Within r2SCAN on HSE06 geometries, a platinum interstitial defect in quartz (SiO2) [P3_221] (charge -1, spin 1/2, about C1 symmetry, nucleus: O with 2 Si at 1.60 to 1.63 Å, 3.17 Å from the atom with the most spin) (remark: this charge is never the stable one) is found to have a quadrupole coupling eQVzz/h of ¹⁷O of -5.38 MHz and a net spin on the atom (in its Voronoi cell) of 0.018 electrons.